Computed values

* Co substituting for Rh at the Σ5 (310)[001] symmetric tilt grain boundary in CsCl-type RhAl, one solute atom per 0.84 nm²: PBEsol (remark: not checked against measurements) segregation energy from a substitutional site in bulk RhAl (negative if bound) (most stable site) -0.08 eV